Formula & Space group & System & Method & Remark & Result \\
\hline
CoMoSi & F-43m & - & DFT (PBE) & - & average volume per atom 14 A^3/atom \\
zinc blende GaSb & - & (110) slab, 13.0 Å thick film & rSCAN & doubtful: it includes the strain energy of another functional's geometry & surface formation energy 0.6 J m⁻² \\
hexagonal MnScO3 & - & zirconium atom occupying a scandium lattice site (site 1 of 2), 1-in-6 replacement & DFT (PBEsol) & - & DOS within ~0.4 eV of EF 0.220 states/eV per atom; spin polarisation in the vicinity of the Fermi level 11.68 %; cell spin magnetic moment 23.32 μB; largest atomic spin magnetic moment 3.520 μB \\
Ti2Hf2C3N & R-3m & (11-20) slab, 4.7 Å thick film & DFT (LDA) & - & DOS within ~0.2 eV of EF 0.433 states/eV per atom \\